DFT results

## an intermediate of the gas-phase ligand exchange Rh(CH2CHCH2)3 + Al(C2H5)3 → Rh(CH2CHCH2)2(C2H5) + Al(CH2CHCH2)(C2H5)2, singlet, with both the old and the new bonds
ωB97X-D3(BJ) results
entropy difference ΔS vs. free reactants (298 K, 1 bar): -221.0 J/(mol K)
additional inter-reactant Rh–Al bond distance: 2.49 angstrom
Rh-Al MBO (additional reactant–reactant bond): 0.33
additional inter-reactant H–Al bond distance: 2.17 angstrom
H-Al MBO (additional reactant–reactant bond): 0.12
Hirshfeld fragment charge (first reactant): 0.15 e

## the reactant complex of the gas-phase abstraction Ru(PhEt)(chd) + CH3 → Ru(cyclo[C(CHCH3)CHCHCHCHCH])(chd) + CH4, doublet; PhEt: ethylbenzene, chd: 1,3-cyclohexadiene
ωB97X-D3(BJ) results
entropy difference ΔS vs. free reactants (298 K, 1 bar): -108.3 J/(mol K)
Hirshfeld fragment charge (first reactant): -0.01 e
total spin population on the atoms of the first reactant: 0.03